An ordered monolayer of the carboxylic acid C8H8O2 (R-COOH → RCOO* + ½ H2, R = benzyl) on clean Ir(111) (areal density 5.24 nm⁻², 2-molecule supercell) was studied in optB88-vdW on rev-vdW-DF2 geometries (remark: not checked against measurements; noisy by about 0.05 eV), where its work function of the surface without the monolayer equals 5.77 eV.

Within BEEF-vdW on rev-vdW-DF2 geometries, an ordered monolayer of the sulfonic acid C6H6O3S (R-SO3H → RSO3* + ½ H2, R = phenyl) on clean Al(111) (areal density 4.84 nm⁻², 2-molecule supercell) (remark: not checked against measurements) is found to have a work function of the surface without the monolayer of 4.28 eV.